Simulation summary

With PBEsol, we obtain for hexagonal HfTaAlC (P6̄m2, no. 187) (remark: doubtful: it includes the strain energy of another functional's geometry) an energy relative to the P3̄m1 ordering with 0% unlike pairs of -30.97 meV/atom. Calculations on hexagonal HfNbAlC (P6₃mc, no. 186) with PET-MAD-S 1.6 (machine-learned potential) yield an energy relative to the P3̄m1 ordering with 0% unlike pairs of -21.81 meV/atom. Calculations on trigonal TaWCrC (P3m1, no. 156) with WC (remark: doubtful: it includes the strain energy of another functional's geometry) yield an energy relative to the P3̄m1 ordering with 0% unlike pairs of -8.095 meV/atom.